DFT results

HSE gives FeNi4Al(100) surface in C2/m, No. 12 (3.8 Å thick) a density of states within about 0.2 eV of the Fermi energy of 0.248 states/eV per atom, a spin polarization near the Fermi level of -21.70 % and a maximum spin magnetic moment on a single atom of 3.319 μB. r2SCAN+SOC gives Va_Au^0 (next to 4 In and 2 Sb) in Au4In3Sb in I4/mmm, No. 139 (32-atom cell, μ_i = μ_i(pure element)) (remark: doubtful: it includes the strain energy of another functional's geometry) a defect formation energy of 0.39 eV.